Simulation summary

DFT-r2SCAN predicts that monoclinic W3HfSc8NaC9F6(001) in Cm, no. 8 has a surface energy of 0.40 J/m².
DFT-HSE06 gives Pb15PtS32 in C2 (no spin) a density of 6.23 g/cm3.
DFT-HSE06 predicts that MnHfW$_3$O$_{12}$ in R$\bar{3}$, #148 has a highest magnetic moment on any atom of 4.26 Bohr magnetons, a magnetization of 0.00 T and an energy of the lowest non-ferromagnetic order relative to the ferromagnetic state of -1 meV per magnetic atom.
r2SCAN+rVV10 predicts that the (10-10) surface of ScAl3Te6 in P-31c (remark: may be polar) has a surface energy of 0.42 J/m².